Simulation summary

r2SCAN+rVV10 with HSE06 band edges predicts that monoclinic HfS3 (001) with a rhombohedral NiS (10-11) overlayer (remark: this method failed a lab check: a barrier's change between two metals on one substrate) has an n-type Schottky barrier of 0.207 eV and a p-type Schottky barrier of 1.73 eV.
r2SCAN+rVV10 gives hexagonal BaAg5 (10-10) with a cubic HfRu (100) overlayer an interface separation energy of 2.78 J m⁻², a minimum interfacial distance of 2.70 Å and a V_CPD of 0.377 eV.
r2SCAN+rVV10 with HSE06 band edges gives Pnma CaTiO3(010) on F-43m GaP(100), fit 2 an E_v(CaTiO3) - E_v(GaP) of -2.67 eV and an E_c(CaTiO3) - E_c(GaP) of -0.956 eV.
r2SCAN+rVV10 gives orthorhombic BaMgF4 (010) with a tetragonal Mo5Si3 (110) overlayer (remark: this method failed a lab check: work of separation) an interface separation energy of 0.524 J m⁻².
r2SCAN+rVV10 with HSE06 band edges gives hexagonal BN (0001) with a cubic InAs (110) overlayer an E_v(InAs) - E_v(BN) of 1.64 eV and an E_c(InAs) - E_c(BN) of -3.59 eV.
r2SCAN+rVV10 gives cubic RbF (100) with a cubic Ta (110) overlayer a minimum interfacial distance of 2.13 Å.
r2SCAN+rVV10 predicts that Pnma MoO3(100) on Pm-3m TlBr(110) has an interface separation energy of 0.220 J m⁻², a minimum interfacial distance of 2.90 Å and an interface dipole of 0.459 eV.
r2SCAN+rVV10 gives tetragonal PbTiO3 (100) with a hexagonal WSe2 (0001) overlayer an interface separation energy of 0.491 J m⁻², a minimum interfacial distance of 2.97 Å and an interface dipole of -0.201 eV.
r2SCAN+rVV10 predicts that tetragonal RuO2 (100) with a cubic Nb3Te (110) overlayer has an interface separation energy of 6.56 J m⁻², a minimum interfacial distance of 1.95 Å and a V_CPD of -2.24 eV.
r2SCAN+rVV10 gives tetragonal Pa (101) with a cubic YZn (111) overlayer, coincidence cell 2 an interface separation energy of 2.27 J m⁻², a minimum interfacial distance of 2.79 Å and a V_CPD of 0.100 eV.
r2SCAN+rVV10 predicts that Fm-3m Pt(100) on Pm-3m Ti3InN(100) has an interface separation energy of 5.08 J m⁻², a minimum interfacial distance of 2.38 Å and a V_CPD of 2.16 eV.
r2SCAN+rVV10 predicts that cubic RbCl (100) with a cubic Pb (100) overlayer (remark: this method failed a lab check: work of separation) has an interface separation energy of 0.229 J m⁻².
r2SCAN+rVV10 with HSE06 band edges gives cubic GaAs (111)B with an orthorhombic Ag3PSe4 (010) overlayer an E_v(Ag3PSe4) - E_v(GaAs) of -0.310 eV and an E_c(Ag3PSe4) - E_c(GaAs) of -0.288 eV.
r2SCAN+rVV10 gives P63mc MoN(10-10) on I41/amd BaCu2O2(001) (remark: this method failed a lab check: work of separation) an interface separation energy of 1.28 J m⁻².
r2SCAN+rVV10 with HSE06 band edges gives Sb2Te2Se/GeS bilayer an E_c(Sb2Te2Se) - E_c(GeS) of -1.33 eV.
r2SCAN+rVV10 with HSE06 band edges gives hexagonal WSe2 (0001) with a cubic Pd3Sn (111) overlayer (remark: this method failed a lab check: a barrier's change between two metals on one substrate) an n-type Schottky barrier of 0.524 eV and a p-type Schottky barrier of 0.891 eV.